DFT results

Crystal	Space group	Method	Remark	Structural energy difference relative to the Pm-3m form [meV atom⁻¹]
tetragonal Mg3ZnO4	P4/mmm	HSE12	doubtful: it includes the strain energy of another functional's geometry	1.16
hexagonal PtPd3	P-6m2	EAM (force field)	-	-38.03